{"compound": "Ag18CuN6Se5O18", "space_group": "P3, #143", "method": "DFT (r2SCAN)", "B0 [GPa]": 64}
{"compound": "Pd5Te6", "space_group": "C2/m, #12", "method": "DFT (r2SCAN)", "B0 [GPa]": 60}
{"compound": "K2TiTeO6", "space_group": "R3, #146", "method": "r2SCAN+rVV10", "B0 [GPa]": 85}
{"compound": "AgCdInSe3", "space_group": "C2221", "method": "r2SCAN+rVV10", "B0 [GPa]": 54}
{"compound": "Gd2Cu2Tl", "space_group": "Cmmm, #65", "method": "DFT (r2SCAN)", "B0 [GPa]": 70}
{"compound": "Ti2VC3", "space_group": "Immm, #71", "method": "DFT (r2SCAN)", "B0 [GPa]": 282}
{"compound": "La12Ni23Rh36Pd", "space_group": "P-6m2", "method": "DFT (r2SCAN)", "B0 [GPa]": 176}
{"compound": "PrIr2Zn4", "space_group": "P4_2/mnm, #136", "method": "DFT (r2SCAN)", "B0 [GPa]": 123}
{"compound": "LiYCu2Sb2", "space_group": "P-3m1", "method": "r2SCAN+rVV10", "B0 [GPa]": 77}
{"compound": "LaMg3Ag2", "space_group": "P6/mmm", "method": "r2SCAN+rVV10", "B0 [GPa]": 55}
{"compound": "NaAg7Cr8Hf8S32", "space_group": "Fmm2, #42", "method": "DFT (r2SCAN)", "B0 [GPa]": 79}
{"compound": "MgCd4O5", "space_group": "P3m1", "method": "DFT (r2SCAN)", "B0 [GPa]": 109}
{"compound": "Zr5Sb3P", "space_group": "P63/mcm", "method": "DFT (r2SCAN)", "B0 [GPa]": 119}
{"compound": "Ba4TiRu3O12", "space_group": "R-3m", "method": "DFT (r2SCAN)", "B0 [GPa]": 133}
{"compound": "Sc4NiAg3", "space_group": "P4/mmm, #123", "method": "DFT (r2SCAN)", "B0 [GPa]": 95}
{"compound": "Pt7Cu", "space_group": "Fm-3m, #225", "method": "DFT (r2SCAN)", "B0 [GPa]": 261}
{"compound": "GaVO3", "space_group": "P-1, #2", "method": "r2SCAN+U", "B0 [GPa]": 176}
{"compound": "MgNiSb2", "space_group": "P-3m1", "method": "DFT (r2SCAN)", "B0 [GPa]": 72}
{"compound": "BaPb15Se16", "space_group": "Im-3m", "method": "r2SCAN+rVV10", "B0 [GPa]": 53}
{"compound": "chalcopyrite BeSnP2", "method": "r2SCAN+rVV10", "B0 [GPa]": 81}
{"compound": "Ca2CdSe3", "space_group": "C2/c, #15", "method": "r2SCAN+rVV10", "B0 [GPa]": 59}
{"compound": "NaHf4N5", "space_group": "I4/m, #87", "method": "DFT (r2SCAN)", "B0 [GPa]": 241}
{"compound": "Rh2Al", "space_group": "Pnma, #62", "method": "DFT (r2SCAN)", "B0 [GPa]": 226}
{"compound": "Y4CS3", "space_group": "I4/mmm, #139", "method": "DFT (r2SCAN)", "B0 [GPa]": 101}
{"compound": "La2PdGa3", "space_group": "Cm, #8", "method": "DFT (r2SCAN)", "B0 [GPa]": 66}
{"compound": "Ag13Zn2", "space_group": "C2/m", "method": "r2SCAN+rVV10", "B0 [GPa]": 114}
{"compound": "TaSi", "space_group": "Cmcm, #63", "method": "DFT (r2SCAN)", "B0 [GPa]": 213}
{"compound": "PaAs", "space_group": "Fm-3m, #225", "method": "r2SCAN+rVV10", "B0 [GPa]": 127}
{"compound": "BaPd3Au2", "space_group": "Cmmm", "method": "DFT (r2SCAN)", "B0 [GPa]": 108}
{"compound": "Y2ZnS4", "space_group": "Pnma, #62", "method": "r2SCAN+rVV10", "B0 [GPa]": 72}
{"compound": "Sr6Sb3O2", "space_group": "I4/mmm, #139", "method": "r2SCAN+rVV10", "B0 [GPa]": 45}
{"compound": "Mn5O8", "space_group": "C2/m, #12", "method": "r2SCAN+U+rVV10", "B0 [GPa]": 163}